According to r2SCAN+rVV10, the removal of one surface atom as AuCl3(g) on initially clean Au(100) after adsorption of 5.9 Cl atoms per nm² (1.34 nm² slab cell) (remark: not checked against measurements; an upper bound) has an E_removal (easiest site found, any ligands from the surface) of 4.96 eV. At the r2SCAN+rVV10 level, the removal of one surface atom as SiO(g) on Si0.5Ge0.5(100)-(2×1), with one H on each dimer atom, after adsorbing 13.1 O per nm² (1.23 nm² cell) (remark: not checked against measurements; a rebuilt layer, which a real surface needn't reach; an upper bound; one random arrangement of the alloy) shows an E_removal (easiest site found, any ligands from the surface) of 4.83 eV. According to RPBE//r2SCAN+rVV10, the removal of one surface atom as NH3(g) on β-Si3N4(10-10) with 4.5 NH2 and 4.5 NH per nm², after adsorbing 3.0 HCl per nm² (1.32 nm² cell) (remark: not checked against measurements; an upper bound) has an E_removal (easiest site found, any ligands from the surface) of 0.99 eV. According to RPBE//r2SCAN+rVV10, the removal of one surface atom as SiH3(g) on 4H-SiC(000-1) surface with every top C atom bearing one H, once 6.1 H/nm² have been adsorbed (0.98 nm² slab cell) (remark: not checked against measurements; a rebuilt layer, which a real surface needn't reach; an upper bound; on the hexagonally stacked one of this polytype's two terraces) has an E_removal (easiest site found, any ligands from the surface) of 2.83 eV. According to RPBE//r2SCAN+rVV10, the removal of one surface atom as PdCl2(g) on initially clean Pd(111) after adsorption of 3.8 Cl atoms per nm² (0.79 nm² slab cell) (remark: not checked against measurements; an upper bound; its electronic state is in doubt; r2SCAN+rVV10's magnetism here may be an artefact) has an E_removal (easiest site found, any ligands from the surface) of 3.46 eV. At the RPBE//r2SCAN+rVV10 level, the removal of one surface atom as GeF(g) on Ge(100)-(2×1), with one H on each dimer atom, after replacing 4.7 H per nm² by F (1.28 nm² cell) (remark: not checked against measurements; an upper bound) shows an E_removal (easiest site found, any ligands from the surface) of 3.18 eV. At the r2SCAN+rVV10 level, the removal of one surface atom as SiBr3(g) on Br-covered Si(111) at 11.7 Br atoms/nm², starting from the clean (2×2) reconstruction with adatoms and rest atoms (1.53 nm² slab cell) (remark: not checked against measurements; a rebuilt layer, which a real surface needn't reach; an upper bound; this coverage is unstable against its neighbours, or a lower structure was missed) shows an E_removal (easiest site found, any ligands from the surface) of 1.18 eV. According to HSE06//r2SCAN+rVV10, the removal of one surface atom as TiBr4(g) on HBr-covered tetragonal SrTiO3(001), TiO2-terminated, at 5.0 HBr per nm², starting from the bare surface (1.21 nm² slab cell) (remark: not checked against measurements; a rebuilt layer, which a real surface needn't reach; an upper bound) has an E_removal (easiest site found, any ligands from the surface) of 4.21 eV.